Calculated properties

Crystal & Symmetry & Theory & Result \\
\hline
V-Cr compound V14Cr & P42/mnm & r²SCAN & ⟨V_Bader⟩(V) 13.3 Å³; ⟨V_Bader⟩(Cr) 15.5 Å³ \\
Mg-Ga-Al compound MgGa4Al & P6/mmm & r²SCAN & ⟨V_Bader⟩(Mg) 6.5 Å³; ⟨V_Bader⟩(Ga) 20.6 Å³; ⟨V_Bader⟩(Al) 16.7 Å³ \\
Mn2Co2NiRhGa2 & P-4m2 & r²SCAN & ⟨V_Bader⟩(Mn) 10.4 Å³; ⟨V_Bader⟩(Co) 12.2 Å³; ⟨V_Bader⟩(Ni) 12.8 Å³; ⟨V_Bader⟩(Rh) 16.6 Å³; ⟨V_Bader⟩(Ga) 11.8 Å³ \\
Pt-Cu compound PtCu5 & Cm & r²SCAN & ⟨V_Bader⟩(Pt) 17.1 Å³; ⟨V_Bader⟩(Cu) 11.3 Å³ \\
CrKO5P2S2 & C2 & r²SCAN & ⟨V_Bader⟩(K) 21.3 Å³; ⟨V_Bader⟩(Cr) 8.6 Å³; ⟨V_Bader⟩(P) 4.3 Å³; ⟨V_Bader⟩(O) 17.1 Å³; ⟨V_Bader⟩(S) 33.0 Å³ \\
cobalt metaphosphate & C2/c & r2SCAN+U & ⟨V_Bader⟩(Co) 9.1 Å³; ⟨V_Bader⟩(P) 2.8 Å³; ⟨V_Bader⟩(O) 15.3 Å³ \\
Y-Sc-Rh-Ga compound YScRh2Ga4 & Amm2 & r²SCAN & ⟨V_Bader⟩(Y) 14.8 Å³; ⟨V_Bader⟩(Sc) 11.7 Å³; ⟨V_Bader⟩(Rh) 21.6 Å³; ⟨V_Bader⟩(Ga) 17.1 Å³ \\
Rb-Na-Tl compound RbNaTl4 & P6/mmm & r²SCAN & ⟨V_Bader⟩(Rb) 32.7 Å³; ⟨V_Bader⟩(Na) 10.8 Å³; ⟨V_Bader⟩(Tl) 40.7 Å³ \\
Pt3S2Sb2 & I213 & r²SCAN & ⟨V_Bader⟩(Pt) 20.3 Å³; ⟨V_Bader⟩(Sb) 21.6 Å³; ⟨V_Bader⟩(S) 20.0 Å³ \\
lanthanum silver nitride (La4AgN2) & Cmcm & r²SCAN & ⟨V_Bader⟩(La) 24.9 Å³; ⟨V_Bader⟩(Ag) 34.9 Å³; ⟨V_Bader⟩(N) 17.2 Å³ \\
AsLa8P3Te4 & R-3m & r2SCAN+rVV10 & ⟨V_Bader⟩(La) 23.6 Å³; ⟨V_Bader⟩(As) 35.1 Å³; ⟨V_Bader⟩(P) 33.4 Å³; ⟨V_Bader⟩(Te) 42.1 Å³ \\
Zr-Nb-Mo compound ZrNb4Mo5 & P4/mmm & r²SCAN & ⟨V_Bader⟩(Zr) 14.6 Å³; ⟨V_Bader⟩(Nb) 15.2 Å³; ⟨V_Bader⟩(Mo) 19.0 Å³ \\
La-Y compound La5Y7 & C2/m & r²SCAN & ⟨V_Bader⟩(La) 38.2 Å³; ⟨V_Bader⟩(Y) 32.8 Å³ \\
strontium cobalt niobium nitride (SrCoNb2N4) & Cmcm & r²SCAN & ⟨V_Bader⟩(Sr) 14.5 Å³; ⟨V_Bader⟩(Co) 9.1 Å³; ⟨V_Bader⟩(Nb) 10.8 Å³; ⟨V_Bader⟩(N) 12.2 Å³ \\
Fr2Pt3S4 & Fmmm & r2SCAN+rVV10 & ⟨V_Bader⟩(Fr) 39.2 Å³; ⟨V_Bader⟩(Pt) 21.0 Å³; ⟨V_Bader⟩(S) 25.6 Å³ \\
Sr3Zn2Ga9 & Immm & r²SCAN & ⟨V_Bader⟩(Sr) 18.5 Å³; ⟨V_Bader⟩(Zn) 18.8 Å³; ⟨V_Bader⟩(Ga) 21.8 Å³ \\
C15H9BrCl2O & P-1 & r2SCAN+rVV10 & ⟨V_Bader⟩(C) 10.3 Å³; ⟨V_Bader⟩(H) 6.0 Å³; ⟨V_Bader⟩(O) 18.6 Å³; ⟨V_Bader⟩(Br) 34.5 Å³; ⟨V_Bader⟩(Cl) 27.7 Å³ \\
La4Ti5O2S12 & Amm2 & r²SCAN & ⟨V_Bader⟩(La) 19.8 Å³; ⟨V_Bader⟩(Ti) 9.5 Å³; ⟨V_Bader⟩(O) 12.0 Å³; ⟨V_Bader⟩(S) 25.3 Å³ \\
PbSe & P63/mmc & r2SCAN+rVV10 & ⟨V_Bader⟩(Pb) 26.6 Å³; ⟨V_Bader⟩(Se) 31.4 Å³ \\
Cs2DyTmSe4 & P2/m & r2SCAN+rVV10 & ⟨V_Bader⟩(Cs) 36.3 Å³; ⟨V_Bader⟩(Dy) 16.6 Å³; ⟨V_Bader⟩(Tm) 15.5 Å³; ⟨V_Bader⟩(Se) 36.5 Å³ \\
Ba2NO3Ta & Cmcm & r²SCAN & ⟨V_Bader⟩(Ba) 23.8 Å³; ⟨V_Bader⟩(Ta) 9.3 Å³; ⟨V_Bader⟩(O) 14.6 Å³; ⟨V_Bader⟩(N) 13.4 Å³ \\
La-Pd-Pt-In compound La3PdPt2In3 & P-62m & r²SCAN & ⟨V_Bader⟩(La) 22.0 Å³; ⟨V_Bader⟩(Pd) 23.0 Å³; ⟨V_Bader⟩(Pt) 28.6 Å³; ⟨V_Bader⟩(In) 23.4 Å³ \\
Ho-Ga compound HoGa3 & R-3m & r²SCAN & ⟨V_Bader⟩(Ho) 16.2 Å³; ⟨V_Bader⟩(Ga) 19.5 Å³ \\
Fe-Rh-Pt compound Fe2RhPt5 & Pbam & r²SCAN & ⟨V_Bader⟩(Fe) 9.6 Å³; ⟨V_Bader⟩(Rh) 14.3 Å³; ⟨V_Bader⟩(Pt) 16.5 Å³ \\